Computed values

PdAsP (Cc); WC (remark: doubtful: it includes the strain energy of another functional's geometry); energy of mixing from PdAs2 and PdP2 in the C2/c structure: 20.48 meV/atom